Simulation summary

## Nb2V4Mo3 (C2/m)
r2SCAN meta-GGA results
ΔE_f: -0.05 eV per atom

## C1 Sb1 Ta3 (Cmcm, no. 63)
r2SCAN meta-GGA results
ΔE_f: -0.31 eV per atom

## Mg2Co12B7 (Pm)
r2SCAN meta-GGA results
ΔE_f: -0.09 eV per atom

## I2 O6 Se2 Sr3 (C2, no. 5)
r2SCAN meta-GGA results
ΔE_f: -2.06 eV per atom

## In1 Mn1 Nb2 (P4/mmm, no. 123)
r2SCAN meta-GGA results
ΔE_f: 0.02 eV per atom

## Cu2 Gd1 In1 O4 (P-3m1, no. 164)
r2SCAN meta-GGA results
ΔE_f: -1.88 eV per atom

## Ag1 Ga5 Y6 (Cmmm, no. 65)
r2SCAN meta-GGA results
ΔE_f: -0.61 eV per atom

## Au1 Fr3 I6 (Immm, no. 71)
r²SCAN+rVV10 results
ΔE_f: -1.07 eV per atom

## Mn3Rh4Ge (I4/mmm)
r2SCAN meta-GGA results
ΔE_f: -0.54 eV per atom

## Cl3 Ga1 In2 (P-1, no. 2)
r²SCAN+rVV10 results
ΔE_f: -0.93 eV per atom

## O7 Y2 Zr2 (P2₁, no. 4)
r2SCAN meta-GGA results
ΔE_f: -3.76 eV per atom
experimental value: O7 Y2 Zr2 (Fm-3m): formation enthalpy = -985.18 kcal/mol (298 K)

## Cs1 I4 K1 Zn1 (P2₁/m, no. 11)
r²SCAN+rVV10 results
ΔE_f: -1.32 eV per atom

## C₁₂H₁₂Cl₂GaN (P2₁, no. 4)
r²SCAN+rVV10 results
ΔE_f: -0.17 eV per atom

## Cd1 Na1 O4 P1 (Pnma, no. 62)
r2SCAN meta-GGA results
ΔE_f: -2.21 eV per atom

## SrLa4Co2 (P-1)
r2SCAN meta-GGA results
ΔE_f: 0.05 eV per atom

## Cs2 H6 Ni1 (Fm-3m, no. 225)
r2SCAN meta-GGA results
ΔE_f: -0.27 eV per atom

## Pd2 Sr1 Zn3 (P6/mmm, no. 191)
r2SCAN meta-GGA results
ΔE_f: -0.56 eV per atom

## Na2TiO2F (C2/m)
r²SCAN+U results
ΔE_f: -2.80 eV per atom

## Al2 B1 Fe2 Y1 (P4/mmm, no. 123)
r2SCAN meta-GGA results
ΔE_f: -0.35 eV per atom

## Nb4RhIr3 (Pmmm)
r2SCAN meta-GGA results
ΔE_f: -0.56 eV per atom

## ZrRhGa5 (P4/mmm)
r2SCAN meta-GGA results
ΔE_f: -0.56 eV per atom

## Cr2Ti2O7 (C2/m)
r²SCAN+U results
ΔE_f: -2.73 eV per atom

## Bi1 Cr1 O4 (Cmcm, no. 63)
r²SCAN+U results
ΔE_f: -1.64 eV per atom

## Co1 Li2 O6 Si2 (Fdd2, no. 43)
r²SCAN+U results
ΔE_f: -2.62 eV per atom

## F6 Hg1 Mg1 (R-3, no. 148)
r2SCAN meta-GGA results
ΔE_f: -2.00 eV per atom

## Ca2NiPt3Sn4 (P-4m2)
r2SCAN meta-GGA results
ΔE_f: -0.69 eV per atom

## K6HgBr8 (R-3)
r²SCAN+rVV10 results
ΔE_f: -1.66 eV per atom

## CaAg2Au8 (C2/m)
r2SCAN meta-GGA results
ΔE_f: -0.24 eV per atom

## Ba2 Pb1 Te3 (Immm, no. 71)
r²SCAN+rVV10 results
ΔE_f: -1.54 eV per atom

## Cr2 Si3 Ti3 (P6₃/mcm, no. 193)
r2SCAN meta-GGA results
ΔE_f: -0.62 eV per atom

## Cl5 Hg1 K1 Pb1 (C2/c, no. 15)
r²SCAN+rVV10 results
ΔE_f: -1.38 eV per atom

## Al30 Mg23 (R-3, no. 148)
r2SCAN meta-GGA results
ΔE_f: -0.01 eV per atom